{"formula": "an adlayer of atomic Ir on Ir(100)", "case": "1.19 nm² cell", "xc": "RPBE//rev-vdW-DF2", "remark": "not checked against measurements; lies above a mixture of thinner and denser layers in rev-vdW-DF2", "average formation energy per adsorbate at a coverage of 2.5 nm⁻², relative to bulk Ir [eV]": 0.33, "average formation energy per adsorbate at a coverage of 5.0 nm⁻², relative to bulk Ir [eV]": 0.25, "average formation energy per adsorbate at a coverage of 7.6 nm⁻², relative to bulk Ir [eV]": 0.17, "average formation energy per adsorbate at a coverage of 10.1 nm⁻², relative to bulk Ir [eV]": 0.09}